{"compound": "Co2 Cs2 O7 Zn4", "space_group": "P42/mnm", "method": "r2SCAN meta-GGA", "total magnetic moment per atom [μB/atom]": 0.00}
{"compound": "yttrium orthoniobate", "space_group": "Pmc21", "method": "DFT (PBE)", "direction-averaged hole mass mh (harmonic mean) [m_0]": 2.325}